With r2SCAN+rVV10, we obtain for Y-Ta co-doped m-Hf₀.₅Zr₀.₅O₂ (P21/c), 12.5 cat% Y and 12.5 cat% Ta (zero pressure, one Hf₁₂Zr₁₂Y₄Ta₄O₆₄ SQS) a mean Y charge state from Bader partitioning, positive for electron loss of 2.23 e, a mean Hf charge state from Bader partitioning, positive for electron loss of 2.72 e, a mean Zr charge state from Bader partitioning, positive for electron loss of 2.68 e, a mean Ta charge state from Bader partitioning, positive for electron loss of 3.03 e and a mean O charge state from Bader partitioning, positive for electron loss of -1.34 e. Calculations on wurtzite AlN with 25% Y on the cation sublattice, the Y atoms filling neighboring basal planes in turn (fully relaxed Al₃₆Y₁₂N₄₈ supercell) with r2SCAN+rVV10 yield a mean Y charge state from Bader partitioning, positive for electron loss of 1.84 e, a mean Al charge state from Bader partitioning, positive for electron loss of 2.49 e and a mean N charge state from Bader partitioning, positive for electron loss of -2.32 e. Calculations on polar orthorhombic (Pca21) Hf0.5Zr0.5O2 with Y on 6.25% of the cation sites and compensating vacancies on 1.56% of the O sites ((111) film at -3% biaxial strain, one quasi-random Hf15Zr15Y2O63 cell) with r2SCAN+rVV10 yield a mean Y charge state from Bader partitioning, positive for electron loss of 2.23 e, a mean Hf charge state from Bader partitioning, positive for electron loss of 2.72 e, a mean Zr charge state from Bader partitioning, positive for electron loss of 2.68 e and a mean O charge state from Bader partitioning, positive for electron loss of -1.36 e. With r2SCAN+rVV10, we obtain for Pca2₁ HfO₂ with 12.5% Y on cation sites, compensated by vacancies on 3.12% of O sites ((111) film, 0% biaxial strain, one Hf₂₈Y₄O₆₂ SQS) a mean Y charge state from Bader partitioning, positive for electron loss of 2.25 e, a mean Hf charge state from Bader partitioning, positive for electron loss of 2.72 e and a mean O charge state from Bader partitioning, positive for electron loss of -1.37 e. Calculations on Pca21-phase HfO₂ with yttrium on 6.25% of its cation sites, 1.56% of its O sites vacant to compensate and a further 3.12% vacant without compensation (zero pressure, one Hf₃₀Y₂O₆₁ SQS) with r2SCAN+rVV10 (remark: an electronic state is unsure) yield a mean Y charge state from Bader partitioning, positive for electron loss of 2.23 e, a mean Hf charge state from Bader partitioning, positive for electron loss of 2.64 e and a mean O charge state from Bader partitioning, positive for electron loss of -1.37 e. Calculations on Pca2₁ ZrO₂ with 6.25% Y on cation sites, compensated by vacancies on 1.56% of O sites ((111) film, -1% biaxial strain, one Zr₃₀Y₂O₆₃ SQS) with r2SCAN+rVV10 yield a mean Y charge state from Bader partitioning, positive for electron loss of 2.24 e, a mean Zr charge state from Bader partitioning, positive for electron loss of 2.68 e and a mean O charge state from Bader partitioning, positive for electron loss of -1.35 e. Calculations on orthorhombic antipolar ZrO₂ (space group No. 61, Pbca) containing yttrium on 6.25% and niobium on 6.25% of its cation sites (in-plane cell vectors of the polar phase's (001) plane scaled by -2% biaxial strain, own orientation of lowest energy, one special quasi-random Zr₂₈Y₂Nb₂O₆₄ cell) with r2SCAN+rVV10 yield a mean Y charge state from Bader partitioning, positive for electron loss of 2.25 e, a mean Zr charge state from Bader partitioning, positive for electron loss of 2.69 e, a mean Nb charge state from Bader partitioning, positive for electron loss of 2.88 e and a mean O charge state from Bader partitioning, positive for electron loss of -1.34 e. With r2SCAN+rVV10, we obtain for baddeleyite-type (P21/c) Hf₀.₅Zr₀.₅O₂ with Y substituting 6.25% of the cations, dopant-compensating vacancies on 1.56% of the O sites and additional uncompensated vacancies on 3.12% of the O sites (zero pressure, one Hf₁₅Zr₁₅Y₂O₆₁ SQS) (remark: an electronic state is unsure) a mean Y charge state from Bader partitioning, positive for electron loss of 2.24 e, a mean Hf charge state from Bader partitioning, positive for electron loss of 2.62 e, a mean Zr charge state from Bader partitioning, positive for electron loss of 2.61 e and a mean O charge state from Bader partitioning, positive for electron loss of -1.36 e.